Calculated properties

ScCoPdZn (#216) / DFT (r2SCAN) / cell parameter a: 6.117 Å
WSiC2 (#160) / DFT (r2SCAN) / cell parameter a: 3.101 Å / unit-cell parameter c: 16.77 Å
Li2SiO3 (lithium metasilicate) (#36), Al incorporated on the Si sublattice (Al_Si), 1/6 substitution / DFT (r2SCAN) / cell parameter a: 9.307 Å / lattice constant b: 5.395 Å / unit-cell parameter c: 4.697 Å / average bond length at the dopant site (4 nearest neighbors): 1.745 Å / ΔV_atom/V_atom: 1.119 %
Pt2Si (P-62m) / DFT (PBEsol) / cell parameter a: 6.488 Å / unit-cell parameter c: 3.547 Å [measured: a = 6.44, c = 3.573 Å (Fe2P type)]
CrPt7 (#2) / DFT (PBEsol) / cell parameter a: 3.869 Å / lattice constant b: 4.763 Å / unit-cell parameter c: 7.283 Å / mass per unit volume: 20.06 g/cc / ⟨dNN⟩: 2.703 Å / mean Cr–neighbor distance (12 nearest neighbors): 2.720 Å
NbCo4Ni (#216), W incorporated on the Nb sublattice (W_Nb), 1/4 substitution / DFT (r2SCAN) / cell parameter a: 6.584 Å / average bond length at the dopant site (16 nearest neighbors): 2.732 Å / ΔV_atom/V_atom: -0.775 %
Mg2Cu3Zn (#194), Li incorporated on the Zn sublattice (Li_Zn), 1/6 substitution / DFT (r2SCAN) / cell parameter a: 5.016 Å / unit-cell parameter c: 7.928 Å / average bond length at the dopant site (6 nearest neighbors): 2.487 Å / ΔV_atom/V_atom: -0.013 %
Mg3Y3Rh2Zn (#157), Lu incorporated on the Y sublattice (Lu_Y), 1/9 substitution / DFT (r2SCAN) / cell parameter a: 7.365 Å / unit-cell parameter c: 4.025 Å / average bond length at the dopant site (11 nearest neighbors): 3.138 Å / ΔV_atom/V_atom: -0.573 %
NiAs-type AlAs (P63/mmc) / DFT (r2SCAN) / cell parameter a: 3.763 Å / unit-cell parameter c: 5.895 Å
SrScPd2Al (#119) / DFT (r2SCAN) / cell parameter a: 4.294 Å / unit-cell parameter c: 11.80 Å
akimotoite (magnesium metasilicate) (#148), Ti incorporated on the Si sublattice (Ti_Si), 1/14 substitution / DFT (r2SCAN) / cell parameter a: 4.757 Å / unit-cell parameter c: 13.58 Å / average bond length at the dopant site (6 nearest neighbors): 1.937 Å / ΔV_atom/V_atom: 1.244 %
TaMo8 (I4/mmm) / DFT (r2SCAN) / cell parameter a: 9.500 Å / unit-cell parameter c: 3.167 Å